Calculated properties

We ran rev-vdW-DF2 on BH* + * → B* + H* on Mo(111), with * a surface site and found that its B-H distance in the transition state (breaking bond) is 1.86 Å, its magnitude of the transition state's imaginary frequency (rigid slab) is 635 cm-1, its net Bader charge on the adsorbate in the transition state is -0.97 e and its zero-point correction to the forward barrier is -0.06 eV.